First-principles data

Within HSE06, YScOSe2 in P4/nmm, No. 129 is found to have an enthalpy of formation of -2.6 eV atom⁻¹.
Within r2SCAN+D3(BJ), W5S6Se4 in Cm is found to have an enthalpy of formation of -0.8 eV atom⁻¹.
Mo2Rh3Ag3 in Amm2, No. 38 was studied in PBEsol, where its enthalpy of formation equals 0.3 eV atom⁻¹.
NiSi2P3 in Imm2, No. 44 was studied in MACE-MPA-0 (machine-learned potential), where its enthalpy of formation equals -0.3 eV atom⁻¹.
CsNaCd2As2 in P-3m1 was studied in MS2 (remark: doubtful: it includes the strain energy of another functional's geometry), where its enthalpy of formation equals -0.4 eV atom⁻¹.
Ag2PbSnS2Se2 in C2, No. 5 was studied in WC (remark: doubtful: it includes the strain energy of another functional's geometry), where its enthalpy of formation equals -0.3 eV atom⁻¹.
Na2CdZn3AlGaS8 in P1 was studied in PBEsol, where its enthalpy of formation equals -0.9 eV atom⁻¹.
Within HSE06, RuPt2Li in P4/mmm, No. 123 (remark: doubtful: it includes the strain energy of another functional's geometry) is found to have an enthalpy of formation of -0.2 eV atom⁻¹.
ordered CrSn1.5Ge0.5 in Amm2, No. 38 was studied in HSE06, where its enthalpy of formation equals 0.7 eV atom⁻¹.
Within r2SCAN+D4, Hg2SiSeS3 in P1 (remark: doubtful: it includes the strain energy of another functional's geometry) is found to have an enthalpy of formation of -0.5 eV atom⁻¹.
CsLaTl2I6 in R3 was studied in optB88-vdW (remark: doubtful: it includes the strain energy of another functional's geometry), where its enthalpy of formation equals -1.5 eV atom⁻¹.
Mg4ZnO5 in I4/mmm was studied in PBEsol+D3(BJ) (remark: doubtful: it includes the strain energy of another functional's geometry), where its enthalpy of formation equals -2.8 eV atom⁻¹.
ScGe2TaO6 in Amm2, No. 38 was studied in rev-vdW-DF2 (remark: doubtful: it includes the strain energy of another functional's geometry), where its enthalpy of formation equals -2.5 eV atom⁻¹.
Cs2SnCl4Br2 in C2/m was studied in r2SCAN, where its enthalpy of formation equals -1.7 eV atom⁻¹.
ordered In0.25Ga0.75P0.5As0.5 in P-4m2, No. 115 was studied in r2SCAN, where its enthalpy of formation equals -0.4 eV atom⁻¹.
SrAgIn in C2/m, No. 12 was studied in SG4 (remark: doubtful: it includes the strain energy of another functional's geometry), where its enthalpy of formation equals -0.3 eV atom⁻¹.
V4N3 in I4/mmm, No. 139 was studied in PBEsol, where its enthalpy of formation equals -1.2 eV atom⁻¹.
Within r2SCAN, Al4InNPAs3 in Cm is found to have an enthalpy of formation of -0.6 eV atom⁻¹.
VPdSi in P6_3/mmc, No. 194 was studied in PBEsol, where its enthalpy of formation equals -0.5 eV atom⁻¹.
Within PET-OMat-S (machine-learned potential), Ti4C in I4_1/amd, No. 141 is found to have an enthalpy of formation of -0.3 eV atom⁻¹.
Within rMS-RPBEl, Ba2Ag2SnAs in P-6m2, No. 187 (remark: doubtful: it includes the strain energy of another functional's geometry) is found to have an enthalpy of formation of -0.7 eV atom⁻¹.
Within HSE06, HfNb3Ga2N2 in P3m1, No. 156 (remark: doubtful: it includes the strain energy of another functional's geometry) is found to have an enthalpy of formation of -0.9 eV atom⁻¹.
InGa2Al3Se3S3 in P31m was studied in PET-MAD-S 1.6+D3(BJ) (machine-learned potential), where its enthalpy of formation equals -0.8 eV atom⁻¹.
Within RPA@r2SCAN, ZrZn3 in Pm-3m, No. 221 is found to have an enthalpy of formation of -0.3 eV atom⁻¹.